Computed values

Within PBEsol, AuBaCuGe$_{2}$ in I$\bar{4}$m2 is found to have a ρλ product along [001] of 12.51 10⁻¹⁶ Ω m². Within PBEsol+DMFT, L10 MnPd in P4/mmm (+1% (001) biaxial strain) is found to have a maximum long-time d-shell magnetic moment in the paramagnetic phase of 3.981 Bohr magnetons and a max. instantaneous d moment of 4.061 Bohr magnetons. Ca$_{2}$S$_{3}$Sn in C2/c (constrained to the Sr$_{2}$SnS$_{3}$ lattice) was studied in r2SCAN, where its mean NN distance equals 2.815 Å and its mean distance between the calcium site and the 6 closest atoms equals 2.985 Å. AuCuLiPSe$_{4}$ in I$\bar{4}$ (+0.5% [001] uniaxial strain) was studied in r2SCAN+SOC, where its average volume per atom equals 22.2 Å^3/atom. TaPd in P4/nmm was studied in HSE12s, where its density of states within about 0.2 eV of the Fermi energy equals 0.385 states/eV per atom and its avg. Fermi velocity v$_{F}$ equals 5.756 10⁵ m/s. Within PBEsol, AgNbNi$_{2}$ in P4/mmm is found to have an average volume per atom of 13.7 Å^3/atom. Ag$_{4}$GaMgZn$_{2}$ in P4/mmm was studied in PBEsol (remark: without LO-TO splitting), where its highest-frequency Γ mode without LO–TO splitting equals 254 cm-1. Ag$_{2}$Cl$_{6}$Zr in R$\bar{3}$ (+2% (0001) biaxial strain) was studied in LDA, where its average volume per atom equals 22.9 Å^3/atom. Within r2SCAN, In2AlGaB2N6 in P1 (at 1.5 GPa) (remark: without LO-TO splitting) is found to have a highest-frequency Γ mode without LO–TO splitting of 1292 cm-1. Within PBEsol, LiRh2In in Fm-3m is found to have an average volume per atom of 14.5 Å^3/atom. Within HISS, LaCuN in P4/nmm (remark: without LO-TO splitting) is found to have a highest-frequency Γ mode without LO–TO splitting of 463 cm-1. Within PBEsol, Ba2Cu in C2/m is found to have an average volume per atom of 37.0 Å^3/atom. Within HSE06, CsI$_{6}$RbZn$_{2}$ in Cm is found to have an average volume per atom of 48.7 Å^3/atom. SO2 in P1 (at 0.5 GPa) was studied in HSE06+D3, where its calculated E$_{g}$ equals 4.40 eV. Within r2SCAN, Mg$_{2}$N$_{3}$Sb in Cmc2$_{1}$ (constrained to the Mg$_{2}$AsN$_{3}$ lattice) is found to have a mean NN distance of 1.944 Å and a mean distance between the antimony site and the 4 closest atoms of 1.949 Å. Within optPBE-vdW, LuNiGa in P-6m2 (on the lattice of LaNiGa) is found to have a magnetic moment of 0.00 μ_B/atom.